Formula & Space group & Functional & Atomic volume [Å³ per atom] \\
\hline
HfAlGe & No. 63 & r2SCAN meta-GGA & 17.7 \\
MgZr5Zn6 & No. 71 & r2SCAN meta-GGA & 18.1 \\